First-principles data

Within GGA-PBEsol, Au_Ru in TiNbRu2 (P4/mmm) (1 in 16) (remark: doubtful: the result may have an error that comes from the set-up or the analysis) is found to have an average bond length at the dopant site (8 nearest neighbors) of 2.728 Å. In_Fe (site 3 of 3) in CrFeTe2 (P3m1) (16.7% In) was studied in GGA-PBE, where its average bond length at the dopant site (8 nearest neighbors) equals 3.510 Å and its relative change in volume per atom equals 6.411 %. Within GGA-PBE, Al substituting for Pb in La2PbS4 (I-42d) (1 in 4) is found to have an average bond length at the dopant site (8 nearest neighbors) of 2.980 Å and a relative change in volume per atom of 5.028 %.